{"formula": "NbW9", "sg": "P2/m", "xc": "r²SCAN", "volume per atom [Å³/atom]": 16.1}
{"formula": "trigonal ZrTe2(0001) on top of hexagonal AlN(10-10)", "xc": "r2SCAN+rVV10", "minimum interfacial distance [Å]": 2.94, "interface dipole [eV]": -0.119}